Calculated properties

(SH + H)/Ge(100)-(2×1) with one pair on every dimer and all pairs oriented alike along the row, band of the Ge-S stretch of SH bonded to Ge (2 modes per cell) at the reacting site before the step S-H* + SiMe3(NMe2) → S-SiMe3* + HNMe2, in-plane cell area of 1.3 nm² by rev-vdW-DF2 (remark: not checked against measurements) → IR band intensity per simulation cell (electric field along the surface normal) 9.1 km/mol
Ga3AlP4 (space group P-43m), Mo on Ga's site, an ordered alloy by DD-RSH-CAM → dNN(Mo–P) at q = +1 2.36 Å, displacement of Mo from the lattice site in charge state +1 0.02 Å, dNN(Mo–P) at q = 0 2.35 Å, displacement of Mo from the lattice site in charge state 0 0.01 Å, dNN(Mo–P) at q = -1 2.34 Å, displacement of Mo from the lattice site in charge state -1 0.02 Å
hexagonal La2O3 (space group P-3m1), Cr on La's site, net spin 4 μB at charge -1 and 5 μB at charge -2, in a metastable form at charge -1 by DFT (r2SCAN) (remark: one charge is never the lowest (negative U); the spin is unsure) → configuration coordinate displacement ΔQ for the -1/-2 transition 2.32 amu^½ Å, maximum ionic displacement between the -1 and -2 charge states 0.17 Å
initially bare Ag(100), after adsorbing 9.0 O per nm², 1.33 nm² cell by r2SCAN+rVV10 (remark: a rebuilt layer, which a real surface needn't reach) → average Bader partial charge on added O with 5-fold Ag coordination and at least one bonded Ag more than 0.6 Å above it -1.01 e, average O-Ag bond length for added O bonded to 5 Ag (at least one of them more than 0.6 Å above the O) 2.258 Å
amorphous oxide of Ga and Zn in the atomic ratio 1:5, O atom (bonded to 1 Ga and 2 Zn; 2.17 Å from the defect) at interstitial H (charge -1; as a hydroxyl; nearest metals Ga at 2.3 Å, Zn at 2.6 Å, Zn at 2.7 Å, Ga at 2.7 Å and Ga at 3.4 Å) by DFT (r2SCAN) (remark: such values missed their lab check; a learned potential made the glass; metals trap two of the electrons, and in HSE06 such forms are almost never as stable as charge +1) → C_Q(¹⁷O) 4.70 MHz, quadrupolar asymmetry parameter ηQ 0.64
isolated Zn adatom on Au(111) by transition-state theory on PBEsol with r2SCAN+rVV10's prefactor (remark: the same calculation in r2SCAN+rVV10 missed its lab check on barriers; the prefactor is assumed, and may be tenfold off) → rate constant kex(25 °C) per path for exchange with a surface atom 1.4 s⁻¹, rate constant kex(100 °C) per path for exchange with a surface atom 400 s⁻¹, rate constant kex(250 °C) per path for exchange with a surface atom 240000 s⁻¹, rate constant kex(400 °C) per path for exchange with a surface atom 8.6e+06 s⁻¹
a-Al₂O₃-coated a-InGa₃Zn₂O₈, O atom (bonded to 3 Al at 1.78 to 1.81 Å; 2.6 Å from the defect's centre; 5.3 Å into the amorphous Al2O3 from the other interface) at an O vacancy with added N (charge -1; 5.4 Å into the amorphous Al2O3 from the interface) in a stack by HSE06 ΔSCF (remark: atoms' shifts narrowly missed their lab check; one small model of the interface; includes a wider rearrangement of the stack) → ΔEB(O 1s) relative to the same atom in the defect-free system -0.36 eV
rutile SnO2 (space group P42/mnm), Bi on Sn's site, net spin 0 μB at charge +1 and 1 μB at charge 0 by HISS (remark: from an extrapolated curve; such values missed their lab check) → Franck–Condon relaxation energy in charge state 0 after a vertical transition from charge state +1 1.11 eV, S (q = 0, from the q = +1 geometry) 18
one hafnium atom on an unsupported GaS monolayer with one sulfur vacancy on the upper side by rev-vdW-DF2 on r2SCAN+rVV10 geometries (remark: the same calculation in r2SCAN+rVV10 missed its lab check; a lower state that displaces an atom of the sheet isn't counted) → Eb at the lowest-energy site, relative to the free atom (positive = bound) 5.10 eV, relative energy of the deepest site (zero: adatom on pristine sheet) -3.91 eV
HCOOH* dissociation into HCO* and OH* on Mo(110) with 4.5 preadsorbed N(CH₃)₂ per nm², in-plane cell area 1.12 nm² by RPBE//rev-vdW-DF2 (remark: the layer rearranges into a higher form than its reference, and a lower one may exist; any barrier to entering the layer is left out) → Ea,app (from the gas-phase reactant) 1.04 eV
bare AlN (10-10) substrate, C atom (in C9H24HfN3; bonded to 3 H and N; C-N 1.47 Å) of reacted Hf(NEtMe)4 (split into C9H24HfN3 (on Al and N) and C3H8N (on Al)), surface concentration Γ = 0.59 nm⁻² by r2SCAN ΔSCF on r2SCAN+rVV10 geometries (remark: not checked against measurements; other products may be lower) → C 1s binding-energy shift relative to gas-phase Hf(NEtMe)4 (C bonded to 3 H and N), averaged over 4 atoms of this kind -0.54 eV, initial-state term of the C 1s BE shift, ref. C bonded to 3 H and N in gaseous Hf(NEtMe)4 (average of 4 such atoms) 0.46 eV, C 1s CLS final-state contribution (ref. C bonded to 3 H and N, gaseous Hf(NEtMe)4, mean over 4 such atoms) -1.00 eV
clean W(110), band of the bend of CH bonded to two C and two W (mixed with the bend of CH bonded to two C and W; the highest in wavenumber of 5 such; 2 modes per cell) at the reacting site after the step RuCp2 → Ru(C5H5)* + C5H5*, in-plane cell area of 1.1 nm² by r2SCAN+rVV10 (remark: not checked against measurements; the product may have lower forms) → IR band intensity per simulation cell (electric field along the surface normal) 0.1 km/mol